DFT results

When RbKN6 in I422 is calculated with WC (remark: doubtful), the harmonic mean of the directional hole effective masses is 1.673 mₑ.
We ran r2SCAN on Na2ThF6 in P-31m (remark: doubtful) and found that its harmonic mean of the directional hole effective masses is 7.993 mₑ.
We ran WC on monoclinic Cs₂SrZn₂Se₄ in C2/m, monoclinic (remark: doubtful) and found that its harmonic mean of the directional hole effective masses is 0.676 mₑ.
When triclinic Ag₂CdSiS₂Se₂ in P1, triclinic is calculated with PBEsol, the harmonic mean of the directional hole effective masses is 0.992 mₑ.
We ran r2SCAN on monoclinic IrSbP in P2₁/c, monoclinic (remark: doubtful) and found that its harmonic mean of the directional hole effective masses is 0.320 mₑ.
When monoclinic Al₅P₂As₂Sb in Cm, monoclinic is calculated with r2SCAN, the harmonic mean of the directional hole effective masses is 0.362 mₑ.
When monoclinic CdMgZn₄O₆ in Cm, monoclinic is calculated with r2SCAN, the harmonic mean of the directional hole effective masses is 0.704 mₑ and the CdZn₅O₆–CdMg₅O₆ mixing energy (Cm endmembers as reference) is -0.751 meV atom⁻¹.
When monoclinic K₄NaLiB₂P₄ in Cm, monoclinic is calculated with SOGGA, the harmonic mean of the directional hole effective masses is 1.038 mₑ and the K₂NaBP₂–K₂LiBP₂ mixing energy (C2/m endmembers as reference) is 5.004 meV atom⁻¹.
We ran LDA on orthorhombic Ge₂SnSiO₈ in Imm2, orthorhombic and found that its harmonic mean of the directional hole effective masses is 1.319 mₑ.
When rhombohedral CsRbAuCl in R3m, rhombohedral is calculated with vdW-DF-cx, the harmonic mean of the directional hole effective masses is 2.984 mₑ.
We ran rVV10 on a sheet of Mo3S2Se4 in Cm (2 layers) and found that its harmonic mean of the directional hole effective masses is 1.180 mₑ.
We ran rSCAN on cubic Sr₆ZrO₈ in Fm3̄m, cubic (remark: doubtful) and found that its harmonic mean of the directional hole effective masses is 1.354 mₑ.
When orthorhombic BeHg₂Te₃ in Cmc2₁, orthorhombic is calculated with GAM, the harmonic mean of the directional hole effective masses is 0.134 mₑ.
We ran r2SCAN on monoclinic Zn₃SSe₂ in Cc, monoclinic and found that its harmonic mean of the directional hole effective masses is 0.321 mₑ.
When a 2D form of hexagonal WTe₂ (tungsten ditelluride) in P6̄m2, hexagonal (3 layers) is calculated with r2SCAN, the harmonic mean of the directional hole effective masses is 0.396 mₑ.
We ran PBEsol on monoclinic Mg₂Hg₂SeTe₃ in Pm, monoclinic and found that its harmonic mean of the directional hole effective masses is 0.353 mₑ, its modulus of rigidity (Hill average) is 12.34 GPa, its Hill Young's modulus EH is 33.60 GPa, its frequency of the highest optical mode at Γ in the computed cell is 259.6 cm^-1, its ν (Hill average) is 0.361 and its polycrystalline longitudinal sound velocity is 3.110 km s⁻¹.
We ran PBEsol on wolframite-type indium vanadate and found that its harmonic mean of the directional hole effective masses is 1.129 mₑ.
When monoclinic In₃Ga₃P₄Sb₂ in Cm, monoclinic is calculated with r2SCAN, the harmonic mean of the directional hole effective masses is 0.138 mₑ and the Ga₃P₂Sb–In₃P₂Sb mixing energy (Cm endmembers as reference) is 8.653 meV atom⁻¹.
We ran rev-vdW-DF2 on stibnite antimony trisulfide and found that its harmonic mean of the directional hole effective masses is 0.905 mₑ.
We ran PBEsol on monoclinic Y₄N₂SSe₂ in C2/m, monoclinic and found that its harmonic mean of the directional hole effective masses is 0.846 mₑ and its median energy of optical transitions is 5.124 eV.
We ran PBEsol on monoclinic SrCaMg₄O₆ in C2, monoclinic and found that its harmonic mean of the directional hole effective masses is 0.859 mₑ and its SrCa₅O₆–SrMg₅O₆ mixing energy (C2/m endmembers as reference) is 37.87 meV atom⁻¹.
When SnGeTeS3 in P1 is calculated with PBEsol, the harmonic mean of the directional hole effective masses is 0.675 mₑ and the SnGeS₄–SnGeTe₄ mixing energy (I4̄ endmembers as reference) is 11.22 meV atom⁻¹.
When orthorhombic InAl₄Sb₅ in Imm2, orthorhombic is calculated with r2SCAN+D4, the harmonic mean of the directional hole effective masses is 0.201 mₑ and the median energy of optical transitions is 3.812 eV.
When a 2D form of monoclinic HfZr₄Se₁₀ in C2/m, monoclinic (2 layers) is calculated with r2SCAN+D3(BJ), the harmonic mean of the directional hole effective masses is 0.206 mₑ.